Calculated properties

- low-density a-InGaZnO$_{4}$ (ρ = 4.75 g/cm³), nearest metal to an H on metal at an O vacancy holding one H (charge +1): HSE06 ΔSCF on r²SCAN geometries (remark: not checked against measurements; a learned potential made the glass) Zn 2p XPS BE shift variability between sites where the probed atom is Zn (1 SD, n = 4) 0.26 eV